Simulation summary

* IrSBr [Pmmn]: r2SCAN+rVV10 lowest optical phonon frequency at Γ 63 1/cm, frequency of the highest optical mode at the Γ point (LO–TO splitting included) 439 1/cm, mean polar phonon frequency 84 1/cm
* Cd₂CaSb₂ [P3̄m1]: r2SCAN+rVV10 lowest optical phonon frequency at Γ 49 1/cm, frequency of the highest optical mode at the Γ point (LO–TO splitting included) 194 1/cm
* AlCsGeS₄ [I4̄]: r2SCAN+rVV10 lowest optical phonon frequency at Γ 7 1/cm, frequency of the highest optical mode at the Γ point (LO–TO splitting included) 517 1/cm, mean polar phonon frequency 7 1/cm
* spinel Y2CdSe4 [Fd-3m]: r2SCAN+rVV10 lowest optical phonon frequency at Γ 47 1/cm, frequency of the highest phonon mode 246 1/cm
* BiAgK₂Cl₆ [R3]: r2SCAN+rVV10 lowest optical phonon frequency at Γ 41 1/cm, frequency of the highest optical mode at the Γ point (LO–TO splitting included) 272 1/cm
* trigonal MoTl₂O₄: r2SCAN+rVV10 lowest optical phonon frequency at Γ -74 1/cm, frequency of the highest optical mode at the Γ point (LO–TO splitting included) 913 1/cm
* ScOF [Pmmn]: r2SCAN+D4 lowest optical phonon frequency at Γ -69 1/cm, frequency of the highest optical mode at the Γ point (LO–TO splitting included) 768 1/cm
* PbI2 [Pnma]: r2SCAN+rVV10 lowest optical phonon frequency at Γ 12 1/cm, frequency of the highest optical mode at the Γ point (LO–TO splitting included) 120 1/cm, smallest principal static dielectric constant 12.50
* AuC₄N₃ [P2₁/m]: r2SCAN+D4 lowest optical phonon frequency at Γ 21 1/cm, frequency of the highest optical mode at the Γ point (LO–TO splitting included) 2334 1/cm
* AgTl₃Te₂ [P2₁/c]: r2SCAN+rVV10 lowest optical phonon frequency at Γ 21 1/cm, frequency of the highest optical mode at the Γ point (LO–TO splitting included) 128 1/cm
* Pb₂Li₂Te₃ [R3̄m]: r2SCAN+rVV10 lowest optical phonon frequency at Γ 41 1/cm, frequency of the highest optical mode at the Γ point (LO–TO splitting included) 333 1/cm
* SrAs [P-62m]: r2SCAN+rVV10 lowest optical phonon frequency at Γ 91 1/cm, frequency of the highest optical mode at the Γ point (LO–TO splitting included) 238 1/cm
* CuC4N3 [Ima2]: r2SCAN+D4 lowest optical phonon frequency at Γ 62 1/cm, frequency of the highest optical mode at the Γ point (LO–TO splitting included) 2295 1/cm
* Cr2Be3B [P63/mmc]: GGA-PBEsol lowest optical phonon frequency at Γ 255 1/cm, ω_max(Γ) without LO-TO splitting 933 1/cm, r.m.s. frequency √⟨ω²⟩ of the vibrational modes 514 1/cm
* K2NiF4-type ZnRb₂F₄: r2SCAN+rVV10 lowest optical phonon frequency at Γ 81 1/cm, frequency of the highest optical mode at the Γ point (LO–TO splitting included) 433 1/cm
* BiKS₂ [R3̄m]: r2SCAN+rVV10 lowest optical phonon frequency at Γ 66 1/cm, frequency of the highest optical mode at the Γ point (LO–TO splitting included) 277 1/cm, mean polar phonon frequency 76 1/cm